DFT results

isolated neutral Cd–Cd diatomic system, lowest electronic state found, spin-unrestricted by scalar-relativistic r2SCAN => ⟨S²⟩(R = 0.35 Å) 6.02, ⟨S²⟩(R = 0.4 Å) 2.01, ⟨S²⟩(R = 0.45 Å) 0.03, ⟨S²⟩(R = 0.5 Å) 12.01, ⟨S²⟩(R = 0.6 Å) 1.02, ⟨S²⟩(R = 0.7 Å) 2.01